Calculated properties

With LAK on r2SCAN geometries, we obtain for an O atom (neighbours Zn at 2.00 Å (which has 4 O), In at 2.02 Å (5 O), In at 2.11 Å (6 O); 2.62 Å from the defect) at an O vacancy holding two H (charge 0; as two H on metals; the missing O was bonded to 2 In and 1 Ga; nearest metals Ga at 1.9 Å, In at 2.0 Å, In at 2.5 Å, Zn at 3.1 Å and Ga at 3.4 Å) in a-InGaZnO$_{4}$ (cooling rate 3 K/ps) (remark: such values missed their lab check; a learned potential made the glass) a nuclear quadrupole coupling constant C_Q of ¹⁷O of 5.47 MHz and an EFG asymmetry parameter η of 0.53. With HSE06 on r2SCAN geometries, we obtain for an O atom (bonded to 3 Ga; 3.47 Å from the defect) at interstitial H (charge -1; as a hydroxyl; nearest metals Ga at 2.5 Å, Ga at 2.5 Å, Ga at 2.8 Å, Ga at 3.0 Å and Ga at 3.0 Å) in Ga$_{2}$O$_{3}$ (amorphous) (remark: such values missed their lab check; a learned potential made the glass; metals trap two of the electrons, and in HSE06 such forms are almost never as stable as charge +1; includes a lasting rearrangement of the glass) a nuclear quadrupole coupling constant C_Q of ¹⁷O of 4.39 MHz.